Within G0W0@ωB97X-D3(BJ)//ωB97X-D3(BJ), gaseous La(NMe2)3 (name: tris(dimethylamido)lanthanum) (remark: not checked against measurements) is found to have a negative of the energy of occupied level 7 relative to vacuum, counted from the highest, degenerate levels grouped of 13.3 eV, a negative of the energy of occupied level 8 relative to vacuum, counted from the highest, degenerate levels grouped of 14.5 eV, a negative of the energy of occupied level 9 relative to vacuum, counted from the highest, degenerate levels grouped of 14.9 eV, a negative of the energy of occupied level 10 relative to vacuum, counted from the highest, degenerate levels grouped of 15.5 eV, a negative of the energy of occupied level 11 relative to vacuum, counted from the highest, degenerate levels grouped of 19.2 eV and a negative of the energy of occupied level 12 relative to vacuum, counted from the highest, degenerate levels grouped of 22.3 eV.

gaseous MoBr2(CO)2 (name: dibromodicarbonylmolybdenum) was studied in G0W0@ωB97X-D3(BJ)//ωB97X-D3(BJ) (remark: not checked against measurements), where its negative of the energy of occupied level 7 relative to vacuum, counted from the highest, degenerate levels grouped equals 11.7 eV, its negative of the energy of occupied level 8 relative to vacuum, counted from the highest, degenerate levels grouped equals 11.9 eV, its negative of the energy of occupied level 9 relative to vacuum, counted from the highest, degenerate levels grouped equals 12.3 eV, its negative of the energy of occupied level 10 relative to vacuum, counted from the highest, degenerate levels grouped equals 12.6 eV, its negative of the energy of occupied level 11 relative to vacuum, counted from the highest, degenerate levels grouped equals 12.8 eV and its negative of the energy of occupied level 12 relative to vacuum, counted from the highest, degenerate levels grouped equals 15.8 eV.

Within G0W0@ωB97X-D3(BJ)//ωB97X-D3(BJ), gaseous SiCl(NCO) (name: chloro(isocyanato)silicon) is found to have a negative of the energy of occupied level 7 relative to vacuum, counted from the highest, degenerate levels grouped of 16.5 eV and a negative of the energy of occupied level 8 relative to vacuum, counted from the highest, degenerate levels grouped of 17.9 eV.

Within G0W0@ωB97X-D3(BJ)//ωB97X-D3(BJ), gaseous NiCl(OH) (name: chloro(hydroxo)nickel) (remark: not checked against measurements) is found to have a negative of the energy of occupied level 7 relative to vacuum, counted from the highest, degenerate levels grouped of 12.3 eV, a negative of the energy of occupied level 8 relative to vacuum, counted from the highest, degenerate levels grouped of 12.4 eV, a negative of the energy of occupied level 9 relative to vacuum, counted from the highest, degenerate levels grouped of 12.4 eV, a negative of the energy of occupied level 10 relative to vacuum, counted from the highest, degenerate levels grouped of 13.0 eV, a negative of the energy of occupied level 11 relative to vacuum, counted from the highest, degenerate levels grouped of 13.6 eV and a negative of the energy of occupied level 12 relative to vacuum, counted from the highest, degenerate levels grouped of 13.8 eV.

Within G0W0@ωB97X-D3(BJ)//ωB97X-D3(BJ), gaseous TaCl(OH) (name: chloro(hydroxo)tantalum) (remark: not checked against measurements; a ground state's spin is unsure) is found to have a negative of the energy of occupied level 7 relative to vacuum, counted from the highest, degenerate levels grouped of 24.2 eV and a negative of the energy of occupied level 8 relative to vacuum, counted from the highest, degenerate levels grouped of 30.9 eV.

gaseous Mo(CO)4(PH3) (name: tetracarbonyl(phosphine)molybdenum) was studied in G0W0@ωB97X-D3(BJ)//ωB97X-D3(BJ) (remark: not checked against measurements), where its negative of the energy of occupied level 7 relative to vacuum, counted from the highest, degenerate levels grouped equals 14.5 eV, its negative of the energy of occupied level 8 relative to vacuum, counted from the highest, degenerate levels grouped equals 14.6 eV, its negative of the energy of occupied level 9 relative to vacuum, counted from the highest, degenerate levels grouped equals 14.6 eV, its negative of the energy of occupied level 10 relative to vacuum, counted from the highest, degenerate levels grouped equals 15.1 eV, its negative of the energy of occupied level 11 relative to vacuum, counted from the highest, degenerate levels grouped equals 15.6 eV and its negative of the energy of occupied level 12 relative to vacuum, counted from the highest, degenerate levels grouped equals 17.8 eV.

Within G0W0@ωB97X-D3(BJ)//ωB97X-D3(BJ), gaseous C6F5 (name: pentafluorophenyl radical) (remark: not checked against measurements) is found to have a negative of the energy of occupied level 7 relative to vacuum, counted from the highest, degenerate levels grouped of 15.4 eV, a negative of the energy of occupied level 8 relative to vacuum, counted from the highest, degenerate levels grouped of 15.6 eV, a negative of the energy of occupied level 9 relative to vacuum, counted from the highest, degenerate levels grouped of 16.3 eV, a negative of the energy of occupied level 10 relative to vacuum, counted from the highest, degenerate levels grouped of 16.9 eV, a negative of the energy of occupied level 11 relative to vacuum, counted from the highest, degenerate levels grouped of 17.5 eV and a negative of the energy of occupied level 12 relative to vacuum, counted from the highest, degenerate levels grouped of 18.2 eV.

gaseous CoCl(tmeda) (name: chloro(tetramethylethylenediamine)cobalt) was studied in G0W0@ωB97X-D3(BJ)//ωB97X-D3(BJ) (remark: not checked against measurements), where its negative of the energy of occupied level 7 relative to vacuum, counted from the highest, degenerate levels grouped equals 7.5 eV, its negative of the energy of occupied level 8 relative to vacuum, counted from the highest, degenerate levels grouped equals 8.1 eV, its negative of the energy of occupied level 9 relative to vacuum, counted from the highest, degenerate levels grouped equals 9.3 eV, its negative of the energy of occupied level 10 relative to vacuum, counted from the highest, degenerate levels grouped equals 9.3 eV, its negative of the energy of occupied level 11 relative to vacuum, counted from the highest, degenerate levels grouped equals 9.5 eV and its negative of the energy of occupied level 12 relative to vacuum, counted from the highest, degenerate levels grouped equals 9.6 eV.

gaseous [CuF]2 (name: copper monofluoride dimer) was studied in G0W0@ωB97X-D3(BJ)//ωB97X-D3(BJ) (remark: not checked against measurements), where its negative of the energy of occupied level 7 relative to vacuum, counted from the highest, degenerate levels grouped equals 12.3 eV, its negative of the energy of occupied level 8 relative to vacuum, counted from the highest, degenerate levels grouped equals 12.3 eV, its negative of the energy of occupied level 9 relative to vacuum, counted from the highest, degenerate levels grouped equals 12.8 eV, its negative of the energy of occupied level 10 relative to vacuum, counted from the highest, degenerate levels grouped equals 14.8 eV, its negative of the energy of occupied level 11 relative to vacuum, counted from the highest, degenerate levels grouped equals 15.5 eV and its negative of the energy of occupied level 12 relative to vacuum, counted from the highest, degenerate levels grouped equals 33.0 eV.

Within G0W0@ωB97X-D3(BJ)//ωB97X-D3(BJ), gaseous La(iPr-fmd)2 (name: bis(N,N'-diisopropylformamidinato)lanthanum) (remark: not checked against measurements) is found to have a negative of the energy of occupied level 7 relative to vacuum, counted from the highest, degenerate levels grouped of 10.9 eV, a negative of the energy of occupied level 8 relative to vacuum, counted from the highest, degenerate levels grouped of 11.5 eV, a negative of the energy of occupied level 9 relative to vacuum, counted from the highest, degenerate levels grouped of 12.1 eV, a negative of the energy of occupied level 10 relative to vacuum, counted from the highest, degenerate levels grouped of 12.2 eV, a negative of the energy of occupied level 11 relative to vacuum, counted from the highest, degenerate levels grouped of 12.4 eV and a negative of the energy of occupied level 12 relative to vacuum, counted from the highest, degenerate levels grouped of 12.7 eV.

gaseous ScCl2 (name: scandium dichloride) was studied in G0W0@ωB97X-D3(BJ)//ωB97X-D3(BJ) (remark: not checked against measurements), where its negative of the energy of occupied level 7 relative to vacuum, counted from the highest, degenerate levels grouped equals 39.3 eV.

Within G0W0@ωB97X-D3(BJ)//ωB97X-D3(BJ), gaseous Ni(OH)(iPr-amd) (name: (N,N'-diisopropylacetamidinato)(hydroxo)nickel) (remark: not checked against measurements) is found to have a negative of the energy of occupied level 7 relative to vacuum, counted from the highest, degenerate levels grouped of 10.2 eV, a negative of the energy of occupied level 8 relative to vacuum, counted from the highest, degenerate levels grouped of 10.4 eV, a negative of the energy of occupied level 9 relative to vacuum, counted from the highest, degenerate levels grouped of 10.5 eV, a negative of the energy of occupied level 10 relative to vacuum, counted from the highest, degenerate levels grouped of 10.9 eV, a negative of the energy of occupied level 11 relative to vacuum, counted from the highest, degenerate levels grouped of 11.2 eV and a negative of the energy of occupied level 12 relative to vacuum, counted from the highest, degenerate levels grouped of 11.3 eV.